First-principles data

Cu2ZnSiS2Se2 in C2 by PBEsol (remark: doubtful) -> ε(0) 11
CsCaN$_3$O$_6$ in R3, no. 146 by r2SCAN -> ε(0) 5